Calculated properties

## gaseous BH3(PH3), name: trihydrido(phosphine)boron
G0W0@ωB97X-D3(BJ)//ωB97X-D3(BJ) results
remark: not checked against measurements
E_B of occupied level 5 (numbered from the HOMO, degenerate levels grouped): 22.7 eV